r2SCAN+U run on LiSr3FeO6 (R-3c) finished: quadrupole coupling size (Sr) = 52.8 MHz, highest NQR line (Sr) = 8.44 MHz, field gradient Vzz (Fe) = -0.43 ×10²¹ V/m², field gradient's asymmetry (Fe) = 0.00, field gradient Vzz (O) = 10.4 ×10²¹ V/m², field gradient's asymmetry (O) = 0.06
r2SCAN run on Ca2Cu4ZnSi3 (P-4m2) finished: quadrupole coupling size (Zn) = 3.90 MHz, highest NQR line (Zn) = 1.17 MHz
r2SCAN run on PdZn2In (P63/mmc) finished: quadrupole coupling size (Zn) = 11.3 MHz, highest NQR line (Zn) = 3.38 MHz, field gradient Vzz (In) = 25.7 ×10²¹ V/m², field gradient's asymmetry (In) = 0.00, quadrupole coupling size (In) = 479 MHz, highest NQR line (In) = 79.8 MHz
r2SCAN run on SrZrWO6 (P-31c) finished: quadrupole coupling size (Zr) = 17.1 MHz, highest NQR line (Zr) = 5.14 MHz, field gradient Vzz (W) = 0.37 ×10²¹ V/m², field gradient's asymmetry (W) = 0.00, field gradient Vzz (O) = -1.28 ×10²¹ V/m², field gradient's asymmetry (O) = 0.92